First-principles data

Compound & Symmetry & System & Method & Remark & Result \\
\hline
a-In-Zn-O (cation ratio In:Zn = 1:5) & - & Zn atom (bonded to 4 O at 1.92 to 2.00 Å) (the 3rd highest in coupling of 3 such), no defects, quench #6 & HSE06 on r2SCAN geometries & such values missed their lab check; a learned potential made the glass & ⁶⁷Zn quadrupolar coupling constant C_Q -15.8 MHz \\
amorphous SiO2 with 4.1 OH per nm² & - & band of the Si-O stretch of OH bonded to Si (the lower in wavenumber of 2 such; 2 modes per cell) at the reacting site after the step O-H* + SiMe3(OMe) → O-SiMe2(OMe)* + CH4, 1.5 nm² cell & r2SCAN+rVV10 & one small patch, and a learned potential made the glass; the product may have lower forms & mean bond length ⟨r⟩ of the stretching bonds 1.621 Å; longitudinal Cartesian force constant between the bonded atoms 26.7 eV/Å² \\
rhombohedral dibismuth triselenide & R-3m & carbon at the selenium position (C$_{\mathrm{Se}}$), at the 6c position, 3 × Bi at ⟨d⟩ = 2.85 Å & r2SCAN+rVV10 & this charge state isn't settled & shortest C–Se separation, defect charge +6 1.84 Å; off-center distance of the C dopant, charge state +6 3.26 Å; shortest C–Se separation, defect charge +5 1.86 Å; off-center distance of the C dopant, charge state +5 2.55 Å; shortest C–Se separation, defect charge +4 1.86 Å; off-center distance of the C dopant, charge state +4 2.57 Å \\
the gas-phase ion-pair formation e⁻ + Mg(iPr)2 → Mg(iPr)⁻ + iPr⁺ + e⁻ & - & - & PBE0-D3(BJ)//ωB97X-D3(BJ) & not checked against measurements & 0 K thermochemical threshold energy 8.39 eV \\
molybdenum (Mo) & Im-3m & Pd solute atom at the (110) surface, (5 4 -1) vicinal slab, no reconstruction, steps ∥ [1-11], terraces 11.5 Å across, 1 step-bound Pd adatom/8.1 Å of step & GGA-PBEsol & - & z − z(unrelaxed step edge) -0.19 Å; lateral position relative to the bulk-terminated step edge (lower-terrace side positive) 2.43 Å; nearest Pd–Mo separation 2.56 Å \\
freestanding (001)-oriented antipolar Pbca HfO$_{2}$ thin film with a thickness of 6 cation layers & - & indexed on a 10.0 × 5.2 × 5.0 Å cell, clean surfaces, 1 Al substituting for Hf and 1 interstitial H per 52 Å² cell, dopants in the surface cation layer & r2SCAN+rVV10 & not checked against measurements; the k-mesh can miss a band edge & vacuum level on the side nearer the dopants minus the valence band edge energy 6.10 eV; ionization potential on the side away from the dopants 7.09 eV; χ (dopant-side surface) 2.36 eV; depth of the conduction band minimum below the vacuum level of the far face 3.35 eV; theoretical band gap (counting any surface states) 3.7 eV \\
bare Rh(111) slab & - & F atom (in F4W; bonded to W; one of 4 alike) of the adsorbed product of the step WF5* → WF4* + F* (earlier: WF6 dissociates at its bond to F), θ = 1.01 nm⁻² & r2SCAN on r2SCAN+rVV10 geometries & the product may have lower forms & net Bader charge of the fluorine atom in the ground state -0.61 e; Bader charge on F in the core-hole state, including the charge of the hole 0.02 e; adsorbate's uptake of Bader electrons in response to core ionisation (overstates the charge transfer) 0.74 \\
bare copper (111) substrate & - & band of the skeletal bend at CH bonded to two C (mixed with the bend of CH bonded to two C and Cu; C-C stretch of CH bonded to two C; the 2nd highest in wavenumber of 5 such; one mode per cell) at the reacting site after the step aniline → NHPh* + H* (aniline dissociates at a bond to H), 0.9 nm² supercell & GGA-PBEsol & not checked against measurements; the product may have lower forms & absolute IR intensity A per cell (E-field perpendicular to the surface) 0.2 km/mol \\
wurtzite AlN & P63mc & Pt on Al's site, charge +1, spin 1, about C3v symmetry, nucleus: N with 4 Al at 1.87 to 1.90 Å, 4.79 Å from the atom with the most spin, mean of 6 alike & r2SCAN on HSE06 geometries & in a test radical the isotropic part was over 25% off the all-electron value & a$_{iso}$(¹⁴N) 1.50 MHz; dipolar hyperfine coupling T of ¹⁴N (A∥ = A$_{iso}$ + 2T) 0.56 MHz \\
monoclinic hafnium(IV) oxide & P2$_{1}$/c & fluorine–barium defect pair (F$_{\mathrm{O}}$–Ba$_{\mathrm{Hf}}$), O site with Hf coordination number 3 and average bond distance 2.08 Å, supercell moment 1 μB for charge 0, 0 μB for charge -1 & DD-r2SCAN & one charge is never the lowest (negative U) & offset ΔQ of the potential energy curve minima for charge states 0 and -1 5.13 amu^½ Å; maximum atomic displacement between charge states 0 and -1 0.32 Å \\
COOH(ads) on Ru(10-15) at a preadsorbed dmpd coverage of 1.2 nm⁻² & - & 1.69 nm² cell, dmpd: 2,4-dimethylpentadienyl & optB88-vdW//rev-vdW-DF2 & the same calculation in rev-vdW-DF2 missed its lab check on clean surfaces; the clean surface's cell may differ in width & ΔΔE_ads vs. clean surface (positive = weaker binding) 0.00 eV \\
Ta(N(CH$_{3}$)$_{2}$)4(NH$_{3}$)* ⟶ Ta(N(CH$_{3}$)$_{2}$)3(NH$_{3}$)* + N(CH$_{3}$)$_{2}$* at the N-terminated ε-phase TaN(10-11) surface & - & - & r2SCAN+rVV10//rev-vdW-DF2 & this method puts whole depositions too far uphill & reaction energy with each species adsorbed separately -2.33 eV \\
GaAl$_{3}$P$_{4}$ & P-43m & potassium at the gallium position (K$_{\mathrm{Ga}}$), chemically ordered alloy, growth conditions giving the lowest formation energy, Δμ(K) = -0.84 eV, Δμ(Ga) = -0.66 eV with respect to elemental K and Ga & r2SCAN with HSE06 band edges & a lower state may be missing; not converged with the cell's size; not checked against measurements & E$_{form}$ at the VBM (q = +3) 3.98 eV \\
Ni in place of one Al atom 2.9 Å below the Al-terminated NiAl(100) surface & - & - & RPBE on rescaled rev-vdW-DF2 geometries & the same calculation in rev-vdW-DF2 missed its lab check on pure metals & segregation energy E$_{seg}$ with respect to the same type of site at a depth of 5.7 Å (negative if this site is favoured) -0.30 eV \\
HfO$_{2}$:Mg,Ta (3.12 and 6.25 cat%, respectively) in the monoclinic P21/c phase & - & zero external stress, random alloy modelled by one Hf$_{29}$Ta$_{2}$MgO$_{64}$ SQS & r2SCAN+rVV10 & not checked against measurements & mean electronic dielectric constant 4.61 \\
amorphous phase of Zr$_{2}$Al$_{2}$O$_{7}$ & - & reaction Zr-O + NH3 → Zr-NH2 + H-O of one molecule with one Zr-O bond, one selected 2.03 Å bond with a low TS and a low product, the attacked Zr bonded to 7 O, the leaving O bonded to 1 Al and 2 Zr at 104° and 129° to the bond & PBE0-D3(BJ) on r2SCAN+rVV10 geometries & the same calculation in r2SCAN+rVV10 missed its lab check on reaction energies; a learned potential made the glass; other bonds change too; the search is unsure in glasses with a metal; the attacked bond doesn't fully break & reaction energy relative to the gas-phase molecule and the pristine glass (negative = exothermic) 0.47 eV \\